When atomic Cl adsorbed on Al/Ni-terminated NiAl(110) precovered with 7.5 AlCl per nm² (0.94 nm² cell) is calculated with rev-vdW-DF2 (remark: the layer rearranges into a higher form than its reference, and a lower one may exist; an adsorbed state may be short-lived), the q_ads (Bader) is -0.69 e, the adsorption-induced work function shift Δφ is 0.37 eV and the harmonic ν_max of the adsorbate is 198 cm-1.